First-principles data

| Crystal | Symmetry | System | Method | Remark | Result |
|---|---|---|---|---|---|
| titanium trialuminide (TiAl$_{3}$) | I4/mmm, no. 139 | diffusion of interstitial argon, at the energy minimum Ar displaces one Al atom and sits on its lattice site | PBEsol on rescaled r2SCAN geometries | not checked against measurements; the lowest interstitial has a host atom off its site, which may take a high barrier to reach; in the undisturbed crystal it would dissolve less, bind to vacancies much more strongly and perhaps move faster; reaching this path from the most stable site may cost more | classical (001) in-plane migration barrier (no ZPE) 1.05 eV; energy barrier to diffusion parallel to the (001) plane with zero-point vibrational energy from r2SCAN 1.06 eV |
| (0001)-cut slab of B4 (wurtzite, P63mc) GaN with 10 cationic layers and vacuum on both sides | - | 3 H⁺ on the negative surface balanced by as many OH⁻ on the positive surface, adsorbed in a 35 Å² (2×2) cell | r2SCAN+rVV10 | not checked against measurements; sensitive to the arrangement of H; the k-mesh can miss a band edge | E$_{ea}$ relative to the bulk conduction-band edge (positively polarised face) 3.04 eV |
| aqueous-phase reaction of H$_{2}$O$_{2}$ with the zirconium silicate model cluster Zr(OH)$_{3}$–OSi(OH)$_{3}$ that breaks the Zr–O bond but preserves the O–O bond | - | explicit solvation by 3 further H2O, 1 mol dm⁻³ etchant, mechanism in which the metal first coordinates the new ligand | ωB97M-V/SMD//B3LYP-D4 | this method missed its lab check; includes the metal's uptake of water; the metal may hold too few waters; forms with a further bridge, which can be much lower, were left out | relative Gibbs energy of IM3 (bond unbroken, new non-aqua ligand on the metal center, separated reactants = 0, 25 °C) -57.2 kJ mol⁻¹; Gibbs free energy of the fourth transition state (2 H transfers) relative to the separated reactants at 25 °C -11.7 kJ mol⁻¹; G(INT4) − G(separated reactants), bond intact, new non-aqua group on the metal, 25 °C -20.3 kJ mol⁻¹; Gibbs free energy of the fifth transition state (Zr–O bond cleavage) relative to the separated reactants at 25 °C -0.3 kJ mol⁻¹; free energy of the product complex with respect to the isolated reactants at 25 °C -24.5 kJ mol⁻¹ |
| OH-terminated a-InGaZnO$_{4}$, reconstructed, then dosed with HCl at 6.9 nm⁻² | - | recoil ejection of ZnCl2 from the surface, entire ZnCl$_{2}$ fragment knocked perpendicularly away from the surface, initially held by 2 Zn–Cl bonds with its Zn atom 2.13 Å lower than the highest atom, lateral cell area 1.16 nm², 0 K | r2SCAN+rVV10 on r2SCAN geometries | not checked against measurements; a learned potential made the glass | rigid separation energy of neutral ZnCl$_{2}$ from the surface (no atoms relaxed) 3.46 eV |
| m-hafnium(IV) oxide | - | defect pair of a lanthanum dopant on a hafnium site and a niobium dopant on a hafnium site, charge +1, spin 1/2, about C1 symmetry, nucleus: O with 2 Hf at 2.04 to 2.09 Å, 1 O at 2.09 Å and 1 La at 2.35 Å, 2.09 Å from the atom with the most spin | DFT-HSE06 | - | smallest-magnitude principal value of the ¹⁷O hyperfine tensor 19.3 MHz; ¹⁷O A-tensor eigenvalue of intermediate magnitude 20.7 MHz; oxygen-17 hyperfine interaction tensor eigenvalue farthest from zero -214 MHz; core spin-polarisation contribution to A$_{iso}$(¹⁷O) 66.9 MHz |
| rhombohedral dibismuth tritelluride | R$\bar{3}$m, no. 166 | silicon dopant on a tellurium site, 6c site, nearest neighbors 3 Bi + 2 Te, mean bond length 3.36 Å, elemental reservoirs with Δμ = 0 | r2SCAN+rVV10 with HSE06 band edges | not checked against measurements | defect formation energy with E$_{F}$ halfway between the VBM and CBM 2.46 eV; ground-state defect charge for E$_{F}$ − E$_{V}$ = E$_{g}$/2 -2 e |
| SiH4 adsorbed on Rh(111) precovered with 2.5 Me-amd per nm² | - | 1.57 nm² cell, Me-amd: N,N'-dimethylacetamidinate | RPBE//rev-vdW-DF2 | the same calculation in rev-vdW-DF2 missed its lab check on clean surfaces; it may split as it lands | ΔE$_{ads}$ (negative for stable adsorption) 0.07 eV |
| amorphous Ga2O3 | - | one Ne atom, at one cell's lowest site, centred 2.24 Å from the nearest atom of the undisturbed glass, closest contact Ne to O 2.43 Å | rev-vdW-DF2 on r2SCAN+rVV10 geometries | not checked against measurements; a learned potential made the glass | energy of solution from the gas phase (negative if energetically favourable) 0.54 eV |